[hybrid DFT (HSE06)] MnCr₂TeO₈ (010) surface in Cmmm, No. 65, 9.6 Å thick layer (remark: not the ground state; doubtful): computed band gap = 0.6 eV
[DFT-LDA] Y₅Bi₄Se (110) surface in I4/m, No. 87, 6.9 Å thick layer: computed band gap = 0.0 eV
[hybrid DFT (HSE06)] Ta2RuPt in I4/mmm, (100) surface, 6.1 Å film: computed band gap = 0.0 eV
[hybrid DFT (HSE06)] SrAgIn (101̄0) surface in P6̄2m, No. 189, 13.5 Å thick layer: computed band gap = 0.0 eV
[DFT-LDA] CeNi2P2 in I4/mmm: computed band gap = 0.0 eV
[hybrid DFT (HSE06)] BaBiS₂F (100) surface in P4/nmm, No. 129, 10.3 Å thick layer: computed band gap = 0.3 eV
[vdW-DF-cx] Be₂GeSiP₄ in I4̄, No. 82: computed band gap = 0.8 eV
[hybrid DFT (HSE06)] RbPS3 in Immm, (110) surface, 21.4 Å film: computed band gap = 3.0 eV
[hybrid DFT (HSE06)] HgZnS₂, (110) film, approximately 8 Å thick, indexed in the ordered unit cell, with Se on the outermost S sites: computed band gap = 2.4 eV
[hybrid DFT (HSE06)] SrCa₂MgAu₄ (101̄0) surface in R3̄m, No. 166, 7.2 Å thick layer: computed band gap = 0.0 eV
[DFT (r2SCAN)] RbSb₂Se₄ (110) surface in P1̄, No. 2, 10.6 Å thick layer: computed band gap = 1.6 eV
[HISS] Sn₄SeTe₃ (110) surface in P2/c, No. 13, 11.1 Å thick layer: computed band gap = 0.8 eV
[DFT-LDA] SnS2 in P42/nmc: computed band gap = 0.7 eV; vs experimental value: SnS2 (phase not stated): band gap = 2.18 eV (bulk)
[DFT (PBEsol)] PdTeI (001) surface in P4₂/mmc, No. 131, 8.4 Å thick layer: computed band gap = 0.0 eV
[hybrid DFT (HSE06)] Cr₃CN in Cmcm, No. 63: computed band gap = 0.0 eV
[hybrid DFT (HSE06)] ZnWN₂ (112̄0) surface in P6₃/mmc, No. 194, 4.3 Å thick layer: computed band gap = 0.7 eV